(100)-oriented Si0.5Ge0.5 with a bare surface (tilted dimers, p(2×2) superstructure), C atom (bonded to 3 H and Si; one of 3 alike) of intact adsorbed SiMe3(NMe2), adsorbed at a surface density of 0.82 × 10¹⁴ per cm² by HSE06 ΔSCF on r²SCAN+rVV10 geometries (remark: not checked against measurements; one random arrangement of the alloy) → core-level C 1s binding-energy shift (relative to C bonded to 3 H and Si in gaseous SiMe3(NMe2)) -0.09 eV
rhombohedral lanthanum aluminium oxide, N_{O} defect, charge +3, C1 symmetry, local vibrational mode: the highest of 3 found about its light atoms by PBEsol at r²SCAN's lattice (remark: its lab check passed, but had no case like this) → harmonic wavenumber 899 cm-1
HfZrO4 (Pc), F on O's site next to Ti on Hf's site, polar orthorhombic phase, Hf and Zr in alternate (001) planes, charge -1, spin 1, on the O site with 2 Hf and 1 Zr at a mean 2.11 Å, about C1 symmetry, nucleus: Hf with 7 O at 2.06 to 2.22 Å, 3.38 Å from the atom with the most spin by HSE (remark: hardly checked against measurements for such a metal; the isotropic part lacks core polarization) → isotropic ¹⁷⁷Hf hyperfine coupling a 4.72 MHz, axial ¹⁷⁷Hf hyperfine coupling b (A∥ = a + 2b) -0.15 MHz
cubic copper (Cu) (Fm-3m), S randomly substituted for Cu, N_defects/N_sites = 2.9/100 by r²SCAN on PBEsol geometries → rough share of the projected density of states at the Fermi level (on Cu) 98 %, rough share of the projected density of states at the Fermi level (on S) 2 %
amorphous In-Zn mixed oxide with a molar In-to-Zn ratio of 1:1, In atom (bonded to 5 O; 3.48 Å from the defect) at interstitial H (charge -1; as a hydroxyl; nearest metals Zn at 2.3 Å, In at 2.5 Å, Zn at 2.5 Å, Zn at 2.7 Å and In at 3.0 Å) by r²SCAN (remark: not checked against measurements; a learned potential made the glass; it may ionize in a larger cell; metals trap two of the electrons, and in HSE06 such forms are almost never as stable as charge +1; includes a lasting rearrangement of the glass; without the cell's charged background, about 0.2 eV higher per unit of positive charge; with the core hole its sign may differ) → initial-state In 1s binding-energy shift (relative to its element's mean in the defect-free film) 0.04 eV, initial-state In 1s binding-energy shift (relative to the same atom without the defect) 0.09 eV
β-Ga2O3 (space group C2/m) doped with 6.3×10²⁰ cm⁻³ Tl substituting for 1.67% of the Ga, ordered array of neutral impurities, 6 nearest-neighbor O, pure host's r2SCAN lattice, local symmetry Cs, spin-orbit coupling neglected by TASK on r²SCAN geometries (remark: not checked against measurements; another form is close in energy, and other methods may prefer it) → shift on doping of the lowest level into which the conduction band edge splits -0.149 eV, spectral weight of the lowest level into which the conduction band edge splits 92 %, shift on doping of the second-lowest level into which the conduction band edge splits 1.100 eV, spectral weight of the second-lowest level into which the conduction band edge splits 8 %
cubic boron nitride (BN) (F-43m), Va_{B}-S_{N} associate, charge +1, spin 1/2, about Cs symmetry, nucleus: B with 3 N at 1.53 to 1.55 Å and 1 S at 1.89 Å, 3.08 Å from the atom with the most spin by HSE (remark: may be spin-contaminated; in a test radical the isotropic part was over 25% off the all-electron value) → principal ¹¹B hyperfine value (smallest in size) -16.4 MHz, principal ¹¹B hyperfine value (middle in size) -17.5 MHz, principal ¹¹B hyperfine value (largest in size) -31.5 MHz, core-polarization part of the isotropic ¹¹B hyperfine coupling 5.96 MHz
amorphous In-Ga-Zn-O (In:Ga:Zn = 5:1:6), In atom (bonded to 5 O; 2.61 Å from the defect) at interstitial H (charge +1; as a hydroxyl; nearest metals Zn at 2.2 Å, In at 2.5 Å, Zn at 2.5 Å, In at 2.5 Å and In at 2.6 Å) by LAK on r²SCAN geometries (remark: such values missed their lab check, which had only other elements; a learned potential made the glass; the sign means little, as η is near 1) → quadrupole coupling C_Q of ¹¹⁵In -176 MHz